Computed values

r2SCAN, for the best-conducting or the mean polarisation run on cubic CaCd2 (space group Fd-3m) finished: lowest plasmon resonance energy (max-conductivity or avg. polarization) = 8.75 eV